Computed values

Si substituting for In in CsCl-type RhIn (Pm-3m) (3.7% Si) was studied in HSE06, where its density of states N(E) averaged over approximately EF ± 0.4 eV equals 0.431 states/eV per atom. Within PBEsol, Sb at a substitutional site in face-centered cubic Pt (substituted fraction x = 1/27) is found to have a density of states N(E) averaged over approximately EF ± 0.4 eV of 1.339 states/eV per atom. A La substitutional on Mo in beta-Ge2Mo (substituted fraction x = 1/9) was studied in BEEF-vdW, where its density of states N(E) averaged over approximately EF ± 0.4 eV equals 0.361 states/eV per atom. monoclinic AsB3NP (Cm) was studied in OFR2, where its density of states N(E) averaged over approximately EF ± 0.4 eV equals 0.071 states/eV per atom. Within vdW-DF2, monoclinic Ge4NiPtZr2 (Pm) is found to have a density of states N(E) averaged over approximately EF ± 0.4 eV of 0.472 states/eV per atom. Within HISS, a Zn substitutional on Cu in tetragonal Ca4Cu (P-421c) (25% Zn doping) is found to have a density of states N(E) averaged over approximately EF ± 0.4 eV of 0.713 states/eV per atom. Within PBEsol, Sc4C2Bi (R-3m) is found to have a density of states N(E) averaged over approximately EF ± 0.4 eV of 0.606 states/eV per atom, an elastic stiffness constant C11 of 195.0 GPa, an elastic stiffness constant C12 of 58.91 GPa, an elastic stiffness constant C13 of 28.12 GPa, an elastic stiffness constant C33 of 153.0 GPa and an elastic stiffness constant C44 of -14.72 GPa. A neutral Pd vacancy (site 1 of 4) in Ta2Pd9Au (P4/mmm) (24-atom cell) was studied in PBEsol, where its density of states N(E) averaged over approximately EF ± 0.4 eV equals 0.298 states/eV per atom. Within vdW-DF-cx, ZrTaW4 (P63mc) is found to have a density of states N(E) averaged over approximately EF ± 0.4 eV of 0.627 states/eV per atom. Within PBEsol, an Ag substitutional on As in cubic AsCu3S4 (P-43m) (substituted fraction x = 1/4) is found to have a density of states N(E) averaged over approximately EF ± 0.4 eV of 0.528 states/eV per atom. Within r2SCAN, Ti6PtSn2 (P-62m) is found to have a density of states N(E) averaged over approximately EF ± 0.4 eV of 0.963 states/eV per atom. orthorhombic As3In5N2 (Imm2) was studied in r2SCAN, where its density of states N(E) averaged over approximately EF ± 0.4 eV equals 0.039 states/eV per atom.